Simulation summary

reaction Hf(CH3O)(MeCp)2* → Hf(MeCp)2* + CH3O* on Hf/N-terminated HfN(100)
functional: rev-vdW-DF2
remark: this method puts whole depositions too far uphill
reaction energy with each species adsorbed separately: 0.34 eV